Calculated properties

trigonal As2Ga4O14Pb3 (P321, #150) / hybrid DFT (HSE06) / volume 14.0 A^3/atom